{"compound": "gas-phase dissociative ionization e⁻ + c-C4F8O → C4F7O (SMILES F[C]1OC(F)(F)C(F)(F)C1(F)F) + F⁺ + 2 e⁻", "system": "parent molecule: octafluorotetrahydrofuran", "method": "ωB97M-V//ωB97X-D3(BJ)", "thermodynamic threshold (T = 0 K) [eV]": 22.65}
{"compound": "ScRh3", "space_group": "Pm-3m", "method": "PBEsol", "cell parameter a [angstrom]": 3.8716, "observed": "a = 3.898 Å (ordered Cu3Au type)"}
{"compound": "InF3(01-12)", "system": "reaction In* + 3 F* + 2 Zn(C2H5)2(g) → In vacancy + InF(C2H5)2(g) + 2 ZnF(C2H5)(g) at a top In atom (originally bonded to 6 F), lateral cell area of 1.17 nm²", "method": "r²SCAN+rVV10", "remark": "this method missed its lab check on which materials etch", "total reaction energy per atom removed [eV]": 3.89}
{"compound": "Pt_3 cluster on graphene", "system": "lowest-energy 2D structure, lying flat", "method": "r²SCAN+rVV10", "shortest Pt-Pt bond length in the cluster [angstrom]": 2.45, "shortest distance to a surface C atom [angstrom]": 2.08, "Σq_Bader over the cluster atoms [e]": -0.05, "net spin magnetization of the cluster by Hirshfeld partitioning [μB]": 0.1, "energy to detach the cluster from the support with its shape held frozen (positive if bound) [eV]": 1.88}